First-principles data

[DFT-r2SCAN] YPtAg2 (space group I4/mmm, tetragonal): enthalpy of formation = -0.60 eV atom⁻¹
[SOGGA] Sr2NiSi3 (space group P-62m, hexagonal) (remark: doubtful: it includes the strain energy of another functional's geometry): enthalpy of formation = -0.53 eV atom⁻¹
[DFT (LDA)] CdSn2S3 (space group Imm2, orthorhombic) (remark: doubtful): enthalpy of formation = -0.62 eV atom⁻¹
[WC] Y6PbGeC2 (space group Fm-3m, cubic): enthalpy of formation = -0.64 eV atom⁻¹
[DFT-PBEsol] HfPt2Cu (space group Pmmn): enthalpy of formation = -0.88 eV atom⁻¹
[DFT-PBEsol] MgTi4N5 (space group Immm, orthorhombic): enthalpy of formation = -1.75 eV atom⁻¹
[r²SCAN+SOC] Y2InN (space group Cmcm) (remark: doubtful: it includes the strain energy of another functional's geometry): enthalpy of formation = -1.23 eV atom⁻¹
[DFT (LDA)] MgTaRuIr (space group F-43m) (remark: doubtful: it includes the strain energy of another functional's geometry): enthalpy of formation = -0.52 eV atom⁻¹
[MACE-MPA-0+D3(BJ) (machine-learned potential)] MgVI4 (space group P2/m, monoclinic), isolated sheet, 1 monolayer: enthalpy of formation = -1.00 eV atom⁻¹
[DFT-PBEsol] Cu2CdHg3Ga2Se8 (space group C2, monoclinic): enthalpy of formation = -0.36 eV atom⁻¹
[DFT (LDA)] Ti2Sn2SSe7 (space group Cm, monoclinic) (remark: doubtful: it includes the strain energy of another functional's geometry): enthalpy of formation = -0.74 eV atom⁻¹
[DFT-r2SCAN] Sc3Se (space group Cmcm): enthalpy of formation = -0.91 eV atom⁻¹
[DFT-PBEsol] MoAs2 (space group Cmc21, orthorhombic): enthalpy of formation = -0.27 eV atom⁻¹
[DFT (LDA)] TaNi4Ga (space group C2/m, monoclinic) (remark: doubtful: it includes the strain energy of another functional's geometry): enthalpy of formation = -0.34 eV atom⁻¹
[DFT-r2SCAN] FePdNi2Pt (space group P1, triclinic): enthalpy of formation = -0.14 eV atom⁻¹
[r²SCAN+SOC] RuPd5GeSi2 (space group Amm2) (remark: doubtful: it includes the strain energy of another functional's geometry): enthalpy of formation = -0.51 eV atom⁻¹